- gaseous GaH3(CO), name: carbonyltrihydridogallium: ωB97M-V//ωB97X-D3(BJ) (remark: not checked against measurements) ionization energy without geometry relaxation 10.82 eV, adiabatic ionisation potential (AIP) 9.83 eV, adiabatic electron affinity 0.52 eV, vertical detachment energy (VDE) of the anion 1.51 eV
- gaseous ZnEt(nPr), name: ethyl(propyl)zinc: CCSD(T)//ωB97X-D3(BJ) ionization energy without geometry relaxation 8.65 eV